Computed values

Crystal & Space group & System & Functional & Remark & Substitutional energy [eV] \\
\hline
BaCuAs & I4$_{1}$md & sulfur substituting for arsenic ($\mathrm{S_{As}}$), 1 in every 10 substituted & r2SCAN+rVV10 & - & -0.67 \\
TaWMo$_{2}$Co$_{12}$ & P$\bar{6}$m2 & niobium substituting for molybdenum ($\mathrm{Nb_{Mo}}$), 1 in every 6 substituted & r2SCAN meta-GGA & - & -0.74 \\
In$_{2}$Te$_{3}$ & P1 & tin substituting for indium ($\mathrm{Sn_{In}}$) (4-fold site), 1 in every 14 substituted & r2SCAN+D3(BJ) & - & 0.69 \\
Nb$_{6}$CN$_{5}$ & P$\bar{6}$m2 & oxygen substituting for nitrogen ($\mathrm{O_{N}}$) (site 2 of 3), 1 in every 20 substituted & r2SCAN meta-GGA & - & -1.56 \\
AlB2-type TaB$_{2}$ & P6/mmm & silver substituting for tantalum ($\mathrm{Ag_{Ta}}$), 1 in every 24 substituted & r2SCAN meta-GGA & doubtful & 4.21 \\
La3Pd2NiSn3 & P31m & Ga substituting for Sn, 1 in 9 & N12 & doubtful: it includes the strain energy of another functional's geometry & 0.44 \\
Sc$_{5}$CCl$_{8}$ & C2/m & iodine substituting for chlorine ($\mathrm{I_{Cl}}$) (site 2 of 4), 1 in every 16 substituted & DFT (PBEsol) & - & 1.37 \\
SnS$_{2}$ & I4$_{1}$/amd & palladium substituting for tin ($\mathrm{Pd_{Sn}}$), 1 in every 8 substituted & optB88-vdW & doubtful: it includes the strain energy of another functional's geometry & 0.51 \\